First-principles data

[r2SCAN meta-GGA] GaIn₃Ca (#12): permittivity at 633 nm (ε1) = -21, permittivity at 633 nm (ε2) = 27